First-principles data

unsupported (101) nanosheet comprising 6 cationic layers of t-Hf$_{0.5}$Zr$_{0.5}$O$_2$ (P42/nmc), indexed on a 3.6 × 3.6 × 5.2 Å cell, Hf and Zr in alternate planes, with 2 H2O taken up on each face, doped with 1 Sr for Hf and 1 O vacancy per 45 Å² cell, dopants in the second cation layer at the face with the higher vacuum level before doping
functional: one-shot HSE06 on r2SCAN+rVV10 orbitals and geometries
remark: not checked against measurements; includes a lasting rearrangement of the host; sensitive to the arrangement of H; the k-mesh can miss a band edge
vacuum level minus VBM at the face whose vacuum level was higher before doping: 6.48 eV
E$_{vac}$ − E$_{VBM}$ at the face with the lower vacuum level before doping: 7.72 eV
EA, face with the higher undoped vacuum level: 0.88 eV
electron affinity at the face with the lower vacuum level before doping: 2.12 eV
theoretical band-gap energy (counting any surface states): 5.60 eV

a Ge vacancy near the interface of SiO2 on Si0.5Ge0.5(001) strained to Si, 9.0 Å into the Si0.5Ge0.5 from interface 2, at a site bonded to 2 Ge + 2 Si
functional: HSE06 hybrid DFT
remark: one site in one model; the defect moves or rebonds away from this site; this method missed its lab check
isotropic 29Si hyperfine parameter at the most spin-polarized atom in charge state -3: -386.7 MHz

Si, complex of nitrogen at a substitutional site and carbon at an interstitial site (N$_{\mathrm{Si}}$–C$_{\mathrm{i}}$), total magnetic moment 0 μB for q = +1 and 1 μB for q = 0
functional: DD-r2SCAN
remark: other motions may carry the capture; the carrier changes its orbital on the way; such barriers missed their lab check, and real ones can be far lower
Marcus barrier height for electron trapping at the defect with charge +1: 0.40 eV

SiOCN glass (H atomic fraction 11%, model stoichiometry Si$_{40}$O$_{40}$N$_{18}$C$_{10}$H$_{14}$), reaction Si-N + H2S → Si-SH + H-N of one molecule with one Si-N bond, one 1.72 Å bond picked for low TS energy, with 1 O and 3 N on the attacked Si and 1 H and 2 Si on the leaving N, whose other bonds make 116° and 116° with the reacting bond
functional: rev-vdW-DF2 on r2SCAN+rVV10 geometries
remark: the same calculation in r2SCAN+rVV10 missed its lab check on reaction energies; the glass is a bond-switching model; the attacked bond doesn't fully break
energy of reaction from the separated gas molecule and glass, negative when energetically favored: -0.07 eV

hydrogen-terminated Si$_{0.5}$Ge$_{0.5}$(100) (2×1 reconstruction, one hydrogen atom at each end of every dimer), band of the rock of CH3 bonded to N (mixed with the rock of CH3 bonded to C; the higher in wavenumber of 2 such; 3 modes per cell) at the reacting site after the step Si-H* + Hf(NEtMe)4 → Si-Hf(NEtMe)3* + HNEtMe, in-plane cell area of 1.2 nm²
functional: r2SCAN+rVV10
remark: one random arrangement of the alloy; the product may have lower forms
harmonic vibrational frequency of the band's lowest mode: 1229 cm^-1
upper end of the band's harmonic frequency range: 1245 cm^-1

hydrogen interstitial (H_i) in amorphous In-Zn oxide with In:Zn = 1:5, electron chemical potential at the CBM, ½H$_2$ as the reservoir
functional: HISS
remark: a learned potential made the glass; the activation energy is too high, to judge by measurements
standard deviation across samples of the minimum formation energy plus long-range diffusion barrier, charge +1: 0.13 eV

zinc-blende-structure ZnS(110), clean, etch step XeF2(g) → F (on 1 Zn) + XeF (on 1 S) (XeF2 breaking its Xe-F bond), surface area of 1.22 nm² per cell
functional: r2SCAN+rVV10
remark: not checked against measurements
activation barrier relative to the adsorbed state: 0.47 eV
transition-state energy relative to the separated reactants: -0.19 eV
reverse barrier: 0.39 eV

amorphous Al2O3 with 7.2 OH per nm², C atom (in a molecule with no bond to the surface; bonded to H, 2 C and Ru; C-C 1.44 to 1.52 Å, C-Ru 2.15 Å; one of 4 alike) of intact adsorbed (benzene)(1,3-cyclohexadiene)ruthenium, coverage 0.90 per nm²
functional: PBEsol ΔSCF on r2SCAN+rVV10 geometries
remark: its lab check passed, but had no case like this; one small patch, and a learned potential made the glass; the surface is metastable, as it has a lower form
E$_B$(C 1s) (adsorbate-free surface E$_{vac}$ = 0, calibrated to one experimental line): 288.75 eV

a-InGaZnO (In:Ga:Zn = 2:3:1), O atom (bonded to 1 In and 2 Ga; 3.79 Å from the defect) at interstitial H (charge +1; as a hydroxyl; nearest metals Ga at 2.3 Å, Ga at 2.5 Å, Ga at 2.5 Å, Ga at 2.9 Å and Zn at 3.0 Å)
functional: r2SCAN meta-GGA
remark: not checked against measurements; a learned potential made the glass; includes a lasting rearrangement of the glass; without the cell's charged background, about 0.2 eV higher per unit of positive charge; with the core hole its sign may differ
initial-state ΔBE(O 1s) vs. the O mean in the defect-free film: -0.08 eV
ΔE$_B$(O 1s, initial state) with respect to the same site in the defect-free cell: 0.08 eV

Zr adatom at a close-packed Rh(100) step
functional: transition-state theory on r2SCAN+rVV10 with PBEsol's prefactor
remark: this method missed its lab check on barriers; the program warned about an electronic state; the slab's magnetism may be an artefact
hopping rate per path for step descent at 25 °C: 4.8e-14 s⁻¹
hopping rate per path for step descent at 100 °C: 6.7e-09 s⁻¹
hopping rate per path for step descent at 250 °C: 0.0050 s⁻¹
hopping rate per path for step descent at 400 °C: 8.9 s⁻¹

diamond (C), iron at a substitutional site (FeC), charge +1, spin 1/2, about D2d symmetry, nucleus: C with 4 C at 1.54 to 1.55 Å, 2.96 Å from the atom with the most spin, mean of 12 alike
functional: HSE06 hybrid DFT
isotropic HFCC for ¹³C: -1.29 MHz
¹³C anisotropic hyperfine parameter b (A∥ = a + 2b): 0.94 MHz
local spin population from Voronoi analysis: -0.001 electrons
spin-up minus spin-down p occupation in the atom's PAW sphere: -0.001 electrons

clean TiN(100) surface, ordered monolayer of the alkyne C20H38 (R-C≡CH → RCC* + ½ H2, R = octadecyl), 2-molecule cell, 3.2 molecules/nm²
functional: optB88-vdW on rev-vdW-DF2 geometries
remark: this kind of calculation missed its lab check; such changes were mostly too negative; noisy by about 0.05 eV
work function shift relative to the uncoated surface: 0.76 eV